Computed values

## 4H-SiC (space group P63mc), Fe on C's site, 4H polytype, quasi-cubic (k) C site, charge +2, 2 unpaired electrons, Fe relaxed off the site, no free-carrier scattering, 1e20 defects/cm³, averaged over directions
PBEsol (partly with r²SCAN force constants) + T-matrix and Boltzmann transport results
remark: the same calculation in r2SCAN missed its lab check on dopants that give free carriers; leaves out scattering by the defect's spin or reorientation; may not be converged in the phonon mesh; from a small supercell, whose images affect the defect strongly; rough, as it relaxed to another structure than r2SCAN's; that move may be an artifact of one k-point; sensitive to a small gap between the defect's levels
phonon thermal conductivity at 300 K with the defect's mass mismatch but unchanged force constants: 229 W m⁻¹ K⁻¹

## monoclinic Ga2O3, As on the O site (As_O), threefold (two tetrahedral Ga neighbors) O site, charge -1, As relaxed off the site, no free-carrier scattering, 1e20 defects/cm³, axes b < c < a
r²SCAN + T-matrix and Boltzmann transport results
remark: this method missed its lab check on dopants that give free carriers; the defect's scattering is probably a little low
lattice contribution to the thermal conductivity parallel to a at 300 K: 11.1 W m⁻¹ K⁻¹
b-axis lattice thermal conductivity κ_lat at 300 K: 16.2 W m⁻¹ K⁻¹
lattice thermal conductivity perpendicular to the ab plane at 300 K: 14.0 W m⁻¹ K⁻¹

## zinc-blende AlAs, S on the As site (S_As), charge +1, no free-carrier scattering, 1e20 defects/cm³
PBEsol (partly with r²SCAN force constants) + T-matrix and Boltzmann transport results
remark: the same calculation in r2SCAN missed its lab check on dopants that give free carriers; the defect's scattering is probably a little low
lattice thermal conductivity at 300 K with a boundary scattering length of 20 nm: 6.85 W m⁻¹ K⁻¹
lattice thermal conductivity at 300 K with a boundary scattering length of 100 nm: 15.5 W m⁻¹ K⁻¹
lattice thermal conductivity at 300 K with a boundary scattering length of 1000 nm: 32.0 W m⁻¹ K⁻¹

## 2H-AlN, interstitial Na atom (Na_i), charge +1, no free-carrier scattering, 1e20 defects/cm³, averaged over directions
HSE06 (partly with r²SCAN force constants) + T-matrix and Boltzmann transport results
remark: the same calculation in r2SCAN missed its lab check on dopants that give free carriers; the defect's scattering is probably a little low
lattice thermal conductivity at 300 K with a boundary scattering length of 20 nm: 28.2 W m⁻¹ K⁻¹
lattice thermal conductivity at 300 K with a boundary scattering length of 100 nm: 62.9 W m⁻¹ K⁻¹
lattice thermal conductivity at 300 K with a boundary scattering length of 1000 nm: 127 W m⁻¹ K⁻¹

## ZnInGaO4 (space group R3m), B on In's site, ordered model, neutral, B relaxed off the site, like an interstitial beside a vacancy, 1e20 defects/cm³, averaged over directions
r²SCAN + T-matrix and Boltzmann transport results
remark: this method missed its lab check; the real, disordered material conducts heat much less well
lattice thermal conductivity at 300 K with a boundary scattering length of 20 nm: 4.50 W m⁻¹ K⁻¹
lattice thermal conductivity at 300 K with a boundary scattering length of 100 nm: 7.19 W m⁻¹ K⁻¹
lattice thermal conductivity at 300 K with a boundary scattering length of 1000 nm: 11.7 W m⁻¹ K⁻¹

## sapphire (Al2O3), S on the O site (S_O), neutral, 1e20 defects/cm³
r²SCAN + T-matrix and Boltzmann transport results
remark: this method missed its lab check
phonon thermal conductivity normal to the c-axis at 300 K: 33.1 W m⁻¹ K⁻¹
phonon thermal conductivity parallel to the c-axis at T = 300 K: 34.5 W m⁻¹ K⁻¹

## C (space group Fd-3m), interstitial N atom (N_i), neutral, 1 unpaired electron
r²SCAN + T-matrix and Boltzmann transport results
remark: this method missed its lab check; leaves out scattering by the defect's spin or reorientation
lattice thermal conductivity at 300 K for a defect concentration of 1 × 10¹⁷ cm⁻³: 2330 W m⁻¹ K⁻¹
κ_ph (T = 300 K, n_def = 1 × 10¹⁸ cm⁻³): 2240 W m⁻¹ K⁻¹
phonon contribution to the thermal conductivity at 300 K with 1 × 10¹⁹ defects per cm³: 1730 W m⁻¹ K⁻¹
lattice thermal conductivity (LTC) with 1 × 10^20 defects/cm^3 at T = 300 K: 848 W m⁻¹ K⁻¹
phonon thermal conductivity at 300 K and a defect density of 1 × 10²¹ cm⁻³: 354 W m⁻¹ K⁻¹

## wurtzite ZnO (space group P63mc), H on O's site, charge +1, no free-carrier scattering, 1e20 defects/cm³, averaged over directions
HSE06 (partly with r²SCAN force constants) + T-matrix and Boltzmann transport results
remark: the same calculation in r2SCAN missed its lab check on dopants that give free carriers; the defect's scattering is probably a little low; rough, as an atom is too loosely held to be harmonic
lattice thermal conductivity at 300 K with a boundary scattering length of 20 nm: 9.05 W m⁻¹ K⁻¹
lattice thermal conductivity at 300 K with a boundary scattering length of 100 nm: 15.3 W m⁻¹ K⁻¹
lattice thermal conductivity at 300 K with a boundary scattering length of 1000 nm: 22.0 W m⁻¹ K⁻¹

## rutile SnO2, Sc on the Sn site (Sc_Sn), charge -1, no free-carrier scattering, 1e20 defects/cm³, averaged over directions
HSE06 (partly with r²SCAN force constants) + T-matrix and Boltzmann transport results
remark: the same calculation in r2SCAN missed its lab check on dopants that give free carriers; the defect's scattering is probably a little low
lattice thermal conductivity at 300 K with a boundary scattering length of 20 nm: 11.4 W m⁻¹ K⁻¹
lattice thermal conductivity at 300 K with a boundary scattering length of 100 nm: 21.5 W m⁻¹ K⁻¹
lattice thermal conductivity at 300 K with a boundary scattering length of 1000 nm: 33.7 W m⁻¹ K⁻¹